When an O atom (bonded to 2 In and 1 Zn; 3.91 Å from the defect) at an O vacancy holding one H (charge +1; as H on metal; the missing O was bonded to 1 In and 3 Zn; nearest metals Zn at 2.0 Å, Zn at 2.1 Å, Zn at 2.4 Å, In at 2.5 Å and In at 3.0 Å) in amorphous In-Ga-Zn oxide (In:Ga:Zn = 3:1:1) is calculated with r2SCAN (remark: not checked against measurements; a learned potential made the glass; without the cell's charged background, about 0.2 eV higher per unit of positive charge; with the core hole its sign may differ), the initial-state O 1s core-level shift (CLS) from the mean O binding energy in the defect-free film is -0.06 eV and the O 1s binding energy shift without final-state effects, relative to the same atom in the absence of the defect is 0.06 eV.

We ran r2SCAN+rVV10 on CHF₃ on TiN(111) capped by 1 ML O in the N lattice sites of the next layer (adsorbed as the whole molecule, 1.08 per square nanometre) (remark: not checked against measurements; an idealized termination) and found that its E_ads (negative for stable adsorption) is -0.23 eV.

We ran ωB97M-V//ωB97X-D3(BJ) on the gas-phase dissociative ionization e⁻ + MoCl5(NHtBu) → MoCl5⁺ + NHtBu + 2 e⁻ (remark: not checked against measurements; the neutral has a lower form) and found that its Eth (thermochemical, 0 K) is 10.65 eV.

We ran r2SCAN+rVV10 on Gd–Sc co-doped polar o-phase ZrO₂ (Pca2_1) with Gd on 6.25% and Sc on 6.25% of cation sites, compensated by vacancies on 3.12% of O sites (zero external stress, one Zr₂₈Gd₂Sc₂O₆₂ SQS supercell, one domain, index 1 for the long axis and 3 for the polar axis, pointing along P relative to fluorite) (remark: not checked against measurements; a more distorted form of the stress-free polar phase is lower) and found that its elastic stiffness constant C11 is 342 GPa, its elastic stiffness constant C22 is 366 GPa, its elastic stiffness constant C33 is 375 GPa, its elastic stiffness constant C23 is 128 GPa, its elastic stiffness constant C13 is 116 GPa and its elastic stiffness constant C12 is 143 GPa.

When BaPtIn2 in Cmcm (r2SCAN structure, axes a < c < b) is calculated with r2SCAN+SOC, the areal ballistic conductance for transport normal to the (111) plane is 0.330 ×10¹⁵ S/m².

When gaseous HCHO (name: formaldehyde) is calculated with ωB97X-D3(BJ), the C partial atomic charge (Hirshfeld) is 0.12 e, the O partial atomic charge (Hirshfeld) is -0.23 e and the Hirshfeld charge on each H atom is 0.06 e.

When CH₃C(CH₃)(O)N* → CH₃C(CH₃)O* + N* on Cu(111) is calculated with harmonic transition-state theory on RPBE//rev-vdW-DF2, the log10 of the rate constant of the forward reaction in s⁻¹ at 200 °C is 8.7, the log10 of the rate constant of the forward reaction in s⁻¹ at 300 °C is 9.6, the log10 of the rate constant of the forward reaction in s⁻¹ at 400 °C is 10.3 and the log10 of the site-normalized backward rate constant in s⁻¹ at unit coverages, 300 °C is 9.3.

We ran r2SCAN+rVV10 on WCl₅ on suspended monolayer hexagonal BN (adsorbed as the whole molecule, 0.74 per square nanometre) and found that its surface preparation energy (distortion to the adsorption geometry) is 0.01 eV, its energy cost of distorting the adsorbate from its free geometry to its adsorbed geometry is 0.11 eV, its interaction energy of adsorbate and substrate frozen in their adsorbed geometries is -0.57 eV, its Ec^nl contribution to E_ads is -0.37 eV, its ΔE_ZPE on adsorption is 0.02 eV and its top harmonic vibrational wavenumber of the adsorbate is 445 cm-1.

We ran r2SCAN-D4//ωB97X-D3(BJ) on cleavage of the RuF₃–F bond in gas-phase RuF₄ (remark: not checked against measurements) and found that its bond dissociation energy D_0 is 3.97 eV.

We ran ωB97M-V/SMD//B3LYP-D4 with 12 explicit outer waters on [In(NH₃)₅(H₂O)]3+ in water (six-coordinate octahedral, total spin 0) and found that its sum of IAO charges on the outer-shell water molecules is 0.39 e.

When the gas-phase dissociative ionization e⁻ + Rh(Me-amd)(cod) → Rh(Me-amd) + cod⁺ + 2 e⁻ (Me-amd: N,N'-dimethylacetamidinato, cod: 1,5-cyclooctadiene) is calculated with B2GP-PLYP-D3(BJ)//ωB97X-D3(BJ) (remark: not checked against measurements; a ground state's spin is unsure; spin-contaminated), the Eth (thermochemical, 0 K) is 12.81 eV.

When MeOH adsorbed on Si0.5Ge0.5(100), with OH on each dimer's Si and H on its Ge, on alternate sides of the row (adsorbed as the whole molecule, 0.82 per square nanometre) is calculated with r2SCAN+rVV10 (remark: one random arrangement of the alloy), the total Bader charge summed over the adsorbate atoms, net of nuclear charge is 0.00 e and the vacuum level shift ΔE_vac due to adsorption is -0.14 eV.

We ran r2SCAN on r2SCAN+rVV10 geometries on a surface Mo atom (bonded to 10 Mo, and to 3 C of the adsorbate; level with the adsorbate-free surface's top heavy atom) beside the adsorbed product of the step aniline → NHPh* + H* (aniline dissociates at a bond to H) on bare Mo(110) (coverage 0.89 per nm²) (remark: the product may have lower forms) and found that its Bader charge on Mo in the ground state is 0.31 e and its Q_Bader of Mo (final state, incl. core-hole charge) is -0.16 e.

When the reaction Hf(OiPr)4 → Hf(OiPr)3* + OiPr* (Hf(OiPr)4 = tetraisopropoxohafnium) at a full inhibitor layer of butanethiol (bound by BuSH → C4H9S* + ½ H2; 5.7 per nm²), less one molecule per cell, on clean Ru(0001) (surface cell area 1.57 nm², p = 10 Pa) is calculated with transition-state theory on r2SCAN+rVV10 (remark: not checked against measurements; from a constrained structure, not a true saddle; the final products' energy is unknown; with estimated vibrations), the log10(net TOF / s⁻¹) at 150 °C, without competing reactions is -42.5, the log10(net TOF / s⁻¹) at 250 °C, without competing reactions is -35.4 and the log10(net TOF / s⁻¹) at 350 °C, without competing reactions is -30.5.

We ran HSE06 ΔSCF on r2SCAN geometries on amorphous 5:1:3 indium-gallium-zinc oxide (sample 4, generated by quenching, no defect introduced) (remark: such values missed their lab check; a learned potential made the glass) and found that its shift of the mean ΔBE (O 1s − In 3d) from its value in crystalline In₂O₃ is 0.06 eV, its shift in the mean binding-energy separation (O 1s minus Ga 2p) with respect to crystalline β-Ga₂O₃ is -0.40 eV and its shift of the mean ΔBE (O 1s − Zn 2p) from its value in crystalline ZnO is -0.50 eV.

We ran r2SCAN+rVV10 on a free-standing (01-11) film of 6 cation layers cut from hexagonal (P-3m1) La2O3 (indexed using lattice parameters 3.9, 3.9 and 6.1 Å, 2×1 simulation cell, 3 HCl per 55 Å² added to each of the two surfaces) (remark: not checked against measurements; sensitive to the arrangement of H) and found that its average bond length of 4-fold coordinated O at the surface with the lower vacuum level is 2.40 angstrom, its mean Bader (AIM) charge per O atom bonded to 4 cations at the face whose vacuum level lies lower is -1.36 e, its average bond length of 5-fold coordinated O at the surface with the lower vacuum level is 2.59 angstrom, its mean Bader (AIM) charge per O atom bonded to 5 cations at the face whose vacuum level lies lower is -1.39 e, its mean length of the bonds from μ_5-OH to cations on the lower-vacuum-level face is 2.74 angstrom and its average Bader charge of OH bonded to 5 cations on the surface with the lower vacuum level is -0.80 e.

We ran PBEsol on interstitial O at the Σ5 (310)[001] symmetric tilt grain boundary in θ-CuAl2 (areal solute density 1/0.91 nm⁻²) (remark: not checked against measurements) and found that its Rice-Wang strengthening energy per solute atom (positive = strengthening, negative = embrittling), solute left at its as-cleaved site is -0.05 eV.

We ran rev-vdW-DF2 on an ordered monolayer of the phosphonic acid C12H11O3P (R-PO(OH)2 → RPO3H* + ½ H2, R = biphenyl-4-yl) on bare W(110) (3.54 molecules per nm², 1 per cell) (remark: this kind of calculation missed its lab check; such tilts were far too large) and found that its tail-group tilt (from surface normal) is 40 deg.

We ran ωB97M-V//ωB97X-D3(BJ) on the gas-phase dissociation HfMeCl2⁻ → HfMeCl + Cl⁻ (remark: not checked against measurements) and found that its energy of dissociation at 0 K is 2.67 eV.

We ran LDA on r2SCAN+rVV10 geometries on an isolated slab with 2 metal-atom layers built from bulk P42/nmc HfO₂ in the (110) orientation (indexed with a = 3.6 Å, b = 3.6 Å, c = 5.2 Å, 2 × (O → 2 F) per 26 Å² surface cell on each side) (remark: not checked against measurements; the film left that phase as it relaxed, and what it became depends on the search) and found that its surface excess energy per unit area, averaged over the top and bottom surfaces and referenced to the crystal and free HF and H₂O at 0 K is -1.595 J/m², its energy above the monoclinic bulk (space group P21/c), with HF and H₂O referenced to the free molecules at 0 K is -1179.8 meV per cation and its magnitude of the vacuum potential step across the slab is 0.00 eV.

When a Ga atom (bonded to 5 O at 1.85 to 2.05 Å) in non-crystalline InGaZnO₄ (sample 7, generated by quenching, no defect introduced) is calculated with r2SCAN with semicore states (remark: such values missed their lab check; a learned potential made the glass), the ⁷¹Ga C_Q is 18.0 MHz.

We ran ωB97X-D3(BJ) on gaseous SiHCl⁻ (doublet, anion of: chlorosilylene) and found that its Si partial atomic charge (Hirshfeld) is -0.44 e, its H partial atomic charge (Hirshfeld) is -0.17 e, its Cl partial atomic charge (Hirshfeld) is -0.39 e, its Hirshfeld spin density on Si is 0.88, its Hirshfeld spin density on H is 0.04 and its Hirshfeld spin density on Cl is 0.08.

When N_O+F near the a-SiO₂/a-InGaZnO₄ interface (model 2) (within non-crystalline InGaZnO₄, 3.5 Å from interface no. 1) is calculated with HISS (remark: one site in one model; a metastable level in HSE06; includes a wider rearrangement of the stack; an unsure charge correction; the same calculation in HSE06 missed its lab check), the thermodynamic charge-state transition energy (+2/+1) measured from the valence band top of amorphous InGaZnO₄ is 2.31 eV.

We ran r2SCAN+SOC + Boltzmann transport with a constant mean free path on CsCl-type MgRh in Pm-3m (r2SCAN structure) (remark: the same calculation in r2SCAN missed its lab check) and found that its effective carrier density derived from the magnitude of the averaged Hall coefficient at 295 K is 6.54 ×10²² cm⁻³ and its carrier Hall mobility normalised to a mean free path of 1 nm at 295 K is 1.23 cm²/(V s).